Compound, Space group, System, Functional, Remark, Result
corundum (Al₂O₃), -, "(Y_Al–Zr_Al) defect complex, charge 0, spin 1/2, about C3 symmetry, nucleus: Zr with 6 O at 2.05 to 2.16 Å, part of the defect and with the most spin", r2SCAN on HSE06 geometries, -, Voronoi atomic spin population ρ 0.583 electrons
amorphous oxide of In and Zn in the atomic ratio 1:3, -, "Zn atom (bonded to 4 O; 2.56 Å from the defect) at an O vacancy holding two H (charge +2; as one H on metal and a hydroxyl; the missing O was bonded to 4 Zn; nearest metals Zn at 1.9 Å, Zn at 1.9 Å, Zn at 2.1 Å, Zn at 3.2 Å and Zn at 3.4 Å)", r²SCAN, "not checked against measurements; a learned potential made the glass; without the cell's charged background, about 0.2 eV higher per unit of positive charge; with the core hole its sign may differ", initial-state ΔBE(Zn 1s) vs. the Zn mean in the defect-free film 0.28 eV; initial-state Zn 1s core-level binding energy shift relative to the same atom in the defect-free structure 0.05 eV
buckled-dimer Si₀.₅Ge₀.₅(100)p(2×2) surface without adsorbates, -, "N atom (bonded to 2 C and Si, and to Si of the surface) of intact adsorbed SiMe3(NMe2), adsorbed at an areal density of 0.82/nm²", r2SCAN+rVV10, one random arrangement of the alloy, nitrogen–carbon bond length 1.50 Å; nitrogen–silicon bond length 1.86 Å; distance from adsorbate N to the bonded surface Si atom 1.98 Å; vertical position with respect to the top non-H surface atom prior to adsorption 1.4 Å
bare RuAl(110), -, "ordered monolayer of the phosphonic acid C8H19O3P (R-PO(OH)2 → RPO3* + H2, R = octyl), 3.19 molecules per nm², 2 per cell", rev-vdW-DF2, "this kind of calculation missed its lab check; r2SCAN+rVV10's magnetism here may be an artefact; the molecules pull a cation off the surface, and may etch it", "molecular layer thickness, taken as the vertical distance from the uncoated surface's top atom to the layer's top atom, H not counted 9.0 Å"
baddeleyite (ZrO₂), -, "(Sc_Zr–Ta_Zr) defect complex, charge -1, spin 1/2, about C1 symmetry, nucleus: O with 1 Zr at 2.02 Å, 1 Ta at 2.03 Å and 1 Sc at 2.17 Å, 2.03 Å from the atom with the most spin", r2SCAN on HSE06 geometries, in a test radical the isotropic part was over 25% off the all-electron value, isotropic part of the ¹⁷O hyperfine tensor 1.89 MHz; ¹⁷O anisotropic HFCC A_aniso (A∥ = A_iso + 2A_aniso) -2.16 MHz
CH2CH2OH adsorbed on Ru(0001) precovered with 5.9 CH3 per nm², -, 1.02 nm² cell, rev-vdW-DF2, -, Bader charge on the adsorbate (net) -0.28 e; adsorption-induced work function shift Δφ -0.01 eV; harmonic ν_max of the adsorbate 3508 1/cm
TiSi₂ (titanium silicide), Cmcm, "chlorine diffusing interstitially, via kick-out of Si by Cl, along the fastest direction [001], p(HCl) = p(H₂) = 1 bar, assuming a dilute solution and no compound formation", RPBE + harmonic transition-state theory on rescaled r2SCAN geometries and vibrations, "not checked against measurements; one hop wasn't confirmed by a DFT saddle, so a barrier may be higher; reaching this path from the most stable site may cost more", base-10 logarithm of the permeability in atoms per meter per second at 100 °C -86.3; base-10 logarithm of the permeability in atoms per meter per second at 400 °C -40.1; base-10 logarithm of the permeability in atoms per meter per second at 800 °C -18.5
Si vacancy with added H near the interface of SiO2 on Si(001) (model 3), -, "d_int = 3.4 Å (in Si, from interface #1)", HISS, one site in one model; a nearby site is lower; a lower state of another sort isn't counted; includes a wider rearrangement of the stack; its rebonding leaves an atom further out short of a bond; not checked against measurements, "dissociation energy for release of a free H atom, defect charge q = 0 in both initial and final states 3.09 eV; dissociation energy to release a free H atom with the Fermi level at midgap of Si (positive if bound) 3.09 eV"
short-circuited Pt(110)/Hf₀.₅Zr₀.₅O₂(001)/Pt(110) capacitor with a polar Pca2_1 film, -, "monodomain ordered-alloy ferroelectric 8 cation layers thick, fcc Pt constrained to its in-plane lattice, abrupt interfaces, polarization with respect to Fm-3m fluorite", LDA on r2SCAN+rVV10 geometries, the same calculation in r2SCAN+rVV10 missed its lab check; the electrode is strained by up to 5.7%; an electrode reconstructed; includes any change in the interface's bonding, n-type Schottky barrier for P away from the electrode relative to P toward it -0.80 eV
uncoated AlN(101̄0) substrate, -, "ordered monolayer of the phosphonic acid C4H11O3P (R-PO(OH)2 → RPO3H* + H*, R = butyl, H* on a surface anion), 4.32 × 10¹⁴ molecules/cm², 2 per cell", rev-vdW-DF2, "this kind of calculation missed its lab check; protons moved, so the layer isn't quite the equation's product; the molecules pull a cation off the surface, and may etch it", "molecular layer thickness, taken as the vertical distance from the uncoated surface's top atom to the layer's top atom, H not counted 7.1 Å"
non-crystalline In–Ga–Zn oxide with [In]:[Ga]:[Zn] = 3:1:1, -, "O atom (bonded to 2 In and 2 Zn; 3.79 Å from the defect) at an O vacancy holding one H (charge -1; as H on metal; the missing O was bonded to 2 In, 1 Ga and 1 Zn; nearest metals Zn at 2.0 Å, Ga at 2.1 Å, In at 2.3 Å, In at 2.5 Å and In at 3.2 Å)", HSE06 on r2SCAN geometries, "such values missed their lab check; a learned potential made the glass; it may ionize in a larger cell; metals trap two of the electrons, and in HSE06 such forms are almost never as stable as charge +1", oxygen-17 quadrupolar coupling C_Q 3.80 MHz
o-HfO₂, Pca2₁, "C_O center, O sublattice position coordinated by 3 Hf atoms, mean separation 2.10 Å, total spin magnetization 0 μB (charge state 0), 1 μB (charge state -1), metastable state of the -1 defect", r²SCAN, a lower electronic state was found; one vibration describes it poorly; from an extrapolated curve; such values missed their lab check, "electron–phonon coupling strength (Huang–Rhys factor) in charge state -1, from the geometry of charge state 0 93"
amorphous oxide of In and Ga in the atomic ratio 1:2, -, "O atom (bonded to 1 In and 2 Ga; 3.63 Å from the defect) at interstitial H (charge +1; as a hydroxyl; nearest metals Ga at 2.3 Å, Ga at 2.4 Å, In at 2.5 Å, Ga at 3.0 Å and In at 3.0 Å)", HSE06 on r2SCAN geometries, such values missed their lab check; a learned potential made the glass, oxygen-17 quadrupolar coupling C_Q 4.84 MHz
InSb (F-43m) with Cd on 6.25% of the In sites (9.0×10²⁰ cm⁻³), -, "periodic array of neutral dopants, at the undoped r2SCAN+rVV10 lattice, no spin-orbit coupling", LAK on r2SCAN geometries, not checked against measurements, "E_VBM − EF (pristine host, rigid bands, equal hole concentration) 0.305 eV; DOS at the Fermi level in the rigid-band approximation (undoped host, same hole density) 4.9e+21 per eV per cm³"
polar orthorhombic (Pca21) HfO2 with Gd on 6.25% of the cation sites and F on 3.12% of the anion sites, -, "stress-free, one quasi-random Hf30Gd2O62F2 cell", HSE06 on r2SCAN+rVV10 geometries, not checked against measurements; 4f levels left out, calculated VBM–CBM gap (counting any defect levels) 6.08 eV
non-crystalline HfF₄, -, "ligand transfer F* + Si(CH3)3(NMe2) → NMe2* + SiF(CH3)3, which hands NMe2 to a top Hf atom (originally bonded to 6 F), 1.39 nm² supercell", RPBE//r2SCAN+rVV10, r2SCAN+rVV10 missed its lab check on barriers; one site of one small amorphous model, "activation barrier relative to the adsorbed state 1.39 eV; ETS − E_separated reactants 1.38 eV; energy barrier of the back reaction from the adsorbed products 0.85 eV; effective barrier including desorption, defined as the largest rise from any state to a later state 1.39 eV"
hydroxylated (0001) slab of wurtzite ZnO (bridging OH: 5.6 nm⁻²), -, "O atom (in HO2; bonded to O, and to Zn of the surface; accepting an H bond from O) of reacted H2O2 (split into HO2 (on Zn) and H (on O)), adsorbed at an areal density of 0.92/nm²", r2SCAN ΔSCF on r2SCAN+rVV10 geometries, "the slab has an unscreened polarization field; other products may be lower; less sure, as electrons probably drifted into a level that the hole pulls down", relaxation contribution to the O 1s chemical shift with respect to the substrate peak 0.75 eV
the reaction SiH3CH3* → SiH2CH3* + H* on Si-terminated NbSi2(10-12) precovered with 6.5 Br per nm², -, 1.53 nm² cell, r2SCAN+rVV10//rev-vdW-DF2, not checked against measurements; the surface itself rearranges; an adsorbed state may be short-lived, "energy change of the surface reaction, each species adsorbed on its own -0.28 eV"
Rh, Fm3̄m, "freestanding 1.21 nm thick membrane with (110) surface orientation, made, 9 atomic layers thick, top surface covered by an ordered hydrogen overlayer at 9.8 atoms nm⁻², T = 300 K, current ∥ [001]", r²SCAN, "not checked against measurements; magnetic here, unlike the bulk, perhaps spuriously; functionals differ widely on its moments", ballistic conductance per unit width at E − EF = -0.2 eV 18.4 G₀/nm; ballistic conductance per unit width at E − EF = -0.1 eV 17.8 G₀/nm; ballistic conductance per unit width at E − EF = +0.1 eV 17.6 G₀/nm; ballistic conductance per unit width at E − EF = +0.2 eV 19.8 G₀/nm
amorphous oxide of In and Ga in the atomic ratio 3:1, -, "In atom (bonded to 5 O at 2.09 to 2.19 Å), non-defective cell, melt-quench realization 7", r²SCAN, "such values missed their lab check, which had only other elements; a learned potential made the glass", ¹¹⁵In NMR quadrupolar coupling parameter C_Q 196 MHz; EFG tensor asymmetry 0.79
amorphous Ga₂O₃ (a-Ga₂O₃), -, "Ga atom (bonded to 5 O; 3.07 Å from the defect) at an O vacancy (charge +2; the missing O was bonded to 3 Ga; nearest metals Ga at 2.4 Å, Ga at 2.5 Å, Ga at 2.7 Å, Ga at 3.1 Å and Ga at 3.7 Å)", LAK on r2SCAN geometries, such values missed their lab check; a learned potential made the glass; includes a lasting rearrangement of the glass, C_Q (e²qQ/h) of ⁷¹Ga -28.5 MHz
insertion reaction Ta(CH₃)₃Cl₂ + GeH₂ → Ta(GeH₂CH₃)(CH₃)₂Cl₂ in the gas phase, -, -, ωB97M-V//ωB97X-D3(BJ), this method missed its lab check on transition metals' reaction enthalpies, molar reaction enthalpy ΔrH at T = 298 K -160.0 kJ mol⁻¹; Gibbs free energy of reaction at 100 °C and 1 bar -104.3 kJ mol⁻¹; Gibbs free energy of reaction at 200 °C and 1 bar -89.2 kJ mol⁻¹; Gibbs free energy of reaction at 300 °C and 1 bar -74.3 kJ mol⁻¹; Gibbs free energy of reaction at 400 °C and 1 bar -59.4 kJ mol⁻¹
TiB₂ (titanium boride), P6/mmm, Reᵢ center, PBEsol on r2SCAN geometries, not checked against measurements; may not be converged with the cell's size; it pushes an atom of B off its site, Re defect formation energy (reference: elemental bulk Re) 12.99 eV
Ge, -, "(In_Ge–S_Ge) defect complex, at the measured lattice, charge 0, spin 1/2, about C3v symmetry, nucleus: Ge with 4 Ge at 2.45 to 2.46 Å, 2.45 Å from the atom with the most spin, mean of 6 alike", PBEsol on HSE06 geometries, the cell is far too small for this state; sensitive to the k-mesh; the isotropic part lacks core polarization, isotropic hyperfine coupling A_iso of the ⁷³Ge nucleus -7.54 MHz; b(⁷³Ge) (hyperfine tensor with A∥ = a + 2b) -0.31 MHz